Simulation summary

| compound | case | method | remark | result |
|---|---|---|---|---|
| Al(CH$_3$)$_3$ on Ru(10$\bar{1}$5) | - | detailed balance with unit sticking on r2SCAN+rVV10//rev-vdW-DF2 | the same calculation in rev-vdW-DF2 missed its lab check on binding energies; some starts fell apart, so it may be short-lived | log10 of the desorption rate constant in s⁻¹ (200 °C) -14.6; log10 of the desorption rate constant in s⁻¹ (300 °C) -9.0; log10 of the desorption rate constant in s⁻¹ (400 °C) -5.1 |
| Hf$_{0.5}$Zr$_{0.5}$O$_2$ (polar orthorhombic Pca2₁) doped with Al on 6.25% of the cation sublattice and charge-balanced by vacancies on 1.56% of O sites | (001) film with ε$_{xx}$ = ε$_{yy}$ = +2% in the film plane, one quasirandom Hf$_{15}$Zr$_{15}$Al$_2$O$_{63}$ supercell, monodomain, index 1 for the long axis, index 3 for the polarization direction relative to fluorite | DFT (PBEsol) | not checked against measurements | elastic constant C11 214 GPa; elastic constant C22 339 GPa; elastic constant C33 346 GPa; elastic constant C23 113 GPa; elastic constant C13 72 GPa; elastic constant C12 64 GPa |